{"compound": "dhcp aluminum", "system": "neutral vacancy (site 1 of 2), 48-atom cell, μi = μi(pure element)", "method": "EAM (force field)", "formation energy [eV]": 0.7}
{"compound": "YMo₄N₅", "space_group": "P4/mmm", "system": "neutral N vacancy defect (4-fold site), 30-atom cell, μi = μi(pure element)", "method": "PET-OMat-S (machine-learned potential)", "formation energy [eV]": 1.7}
{"compound": "Hf₃TiO₈", "space_group": "C222", "system": "neutral O vacancy defect (site 1 of 3), 36-atom cell, μi = μi(pure element)", "method": "optB86b-vdW", "remark": "doubtful: it includes the strain energy of another functional's geometry", "formation energy [eV]": 6.5}
{"compound": "NiCuAl", "space_group": "Imm2", "system": "neutral Al vacancy, 27-atom cell, from the pure elements", "method": "DFT (r2SCAN)", "remark": "doubtful: it includes the strain energy of another functional's geometry", "formation energy [eV]": 2.7}
{"compound": "TaNbMo₂Al₁₂", "space_group": "Pmmm", "system": "neutral Al-on-Mo antisite, 32-atom cell, μi = μi(pure element)", "method": "DFT (r2SCAN)", "formation energy [eV]": 2.2}
{"compound": "In₃GaSe₄", "space_group": "P3m1", "system": "neutral In vacancy defect (site 1 of 3), 32-atom cell, μi = μi(pure element)", "method": "PBE+D3(BJ)", "formation energy [eV]": 2.5}
{"compound": "m-zirconia", "system": "neutral Li interstitial, 24-atom host supercell, Zr-rich regime", "method": "DFT (PBEsol)", "remark": "doubtful: it includes the strain energy of another functional's geometry", "formation energy [eV]": 0.7}
{"compound": "TiMoAl6", "space_group": "C2/m", "system": "neutral N interstitial, 24-atom cell, from the pure elements", "method": "AM05", "remark": "doubtful: it includes the strain energy of another functional's geometry", "formation energy [eV]": 0.2}